Cr2(PO4)3 (R-3c) | r2SCAN+U | energy of formation: -2.2 eV per atom
ScZr2 (Cmcm, no. 63) | DFT-r2SCAN | energy of formation: 0.0 eV per atom